First-principles data

We ran DD-r2SCAN on Zn on Al's site next to a vacancy of O in alpha-Al2O3 (space group R-3c) (in its lowest form at each charge) (remark: the supercell may bias an open shell's anisotropy; not checked against measurements) and found that its slope of the formation energy with tensile biaxial strain in the (001) plane (charge 0) is -95 meV/%, its slope of the formation energy with tensile strain under uniaxial stress along [100] (charge 0, minimum over orientations) is -68 meV/% and its slope of the formation energy with tensile strain under uniaxial stress along [100] (charge 0, maximum over orientations) is 7 meV/%.